Within r2SCAN meta-GGA, a (101) slab of hafnium vanadium germanide (HfVGe) [P4/nmm] (half a plane of Hf termination above V) is found to have an electron work function of 3.58 eV.
Within HSE06 hybrid DFT, a H interstitial ($\mathrm{H_{i}}$) in strontium gallium aluminum selenide (Sr$_2$GaAlSe$_5$) [Cmc2$_1$] is found to have a (+1/-1) transition level above the valence band of 1.49 eV and a (+1/-1) transition level below the conduction band of 0.78 eV.
A (010) slab of Ba$_3$P$_2$O [Pbam] (Ba termination above O) was studied in r2SCAN+rVV10 (remark: The ionisation energy lies outside the usual range, so it may be wrong), where its energy separation of unfilled surface states below the conduction-band bottom equals 0.53 eV and its azimuthally averaged tensile surface stress equals 1.0 N/m.
The (110) surface of La3AlO [Pm-3m] (ending in half a plane of La over LaAlO) was studied in r2SCAN+rVV10, where its surface energy per unit area equals 1.31 J m⁻².